DFT results

Compound  Symmetry  Case  Method  Remark  Result
orthorhombic Sn3Ir3La2Ca  Amm2  -  PBE  -  crystal density 10.07 g/cc; atomisation energy per atom 5.37 eV/atom; D(EF) 0.47 per eV per atom
tetragonal Zr3ThSb  I4/mmm  spin-paired calculation  r²SCAN+rVV10  -  E_form -0.47 eV/atom
orthorhombic HfNF  Fmmm  -  r2SCAN  -  E_form -2.84 eV/atom
Na3LuI6  C2  -  r²SCAN+rVV10  -  net magnetization 0.00 μB/atom
Ir6Sn3Ge2B2  P-62m  -  r2SCAN  -  net magnetization 0.00 μB/atom
Mg4Rh7P6  Im-3m  -  PBEsol  -  E_form -0.83 eV/atom
tetragonal NiHo2BaO5  P4/mbm  -  r2SCAN  -  crystal density 8.66 g/cc; energy above the convex hull of competing phases -3 meV atom⁻¹
orthorhombic Pr4O4Se3(010) surface  Amm2  -  the study of adsorption in HSE06+D4 (starting from r²SCAN's structures)  -  hydrogen adsorption energy E_ads at the HSE06-D4 level -1.88 eV
monoclinic Ba3PN  P21/c  -  r²SCAN+rVV10  -  net magnetization 0.00 μB/atom
tetragonal titania (TiO2)  P42/nmc  -  r²SCAN+rVV10  -  net magnetization 0.00 μB/atom
scheelite calcium tungsten oxide  -  -  r2SCAN  -  net magnetization 0.00 μB/atom
GaSb:Mg (N_Mg = 10^19.72 cm⁻³, T_growth = 700 °C, anion share = 0.8)  -  -  VASP (PBEsol)  in holes, at the solubility limit  log10 doping limit (cm⁻³) 20.09